Calculated properties

Calculations on HfZrO4 (Pc) (+1% biaxial strain in the (001) plane, other dimensions held) with r2SCAN yield a minimum optical phonon frequency ω<sub>min</sub> at the Γ point (imaginary modes negative) of 119.9 cm-1, an average ε<sub>∞</sub> of 4.868 and a mean long-wavelength refractive index of 2.206. With r2SCAN, we obtain for trigonal ScGaAl<sub>2</sub>N<sub>4</sub> (P3m1) (uniaxial [0001] strain of +1%) a minimum optical phonon frequency ω<sub>min</sub> at the Γ point (imaginary modes negative) of 113.2 cm-1, a directionally averaged lattice thermal conductivity κ<sub>L</sub> at 300 K of 73.27 W m-1 K-1, a lattice thermal conductivity perpendicular to the c axis at 300 K of 93.46 W m-1 K-1, a κ<sub>L</sub> along the c axis at 300 K of 32.87 W m-1 K-1 and an average lattice thermal conductivity of the isotopically pure crystal at 300 K of 74.89 W m-1 K-1. With r2SCAN, we obtain for Ta2BeNb3 (R-3m) a minimum optical phonon frequency ω<sub>min</sub> at the Γ point (imaginary modes negative) of -31.30 cm-1. With rVV10, we obtain for orthorhombic SO<sub>2</sub> (Pmc2<sub>1</sub>) a minimum optical phonon frequency ω<sub>min</sub> at the Γ point (imaginary modes negative) of -147.0 cm-1.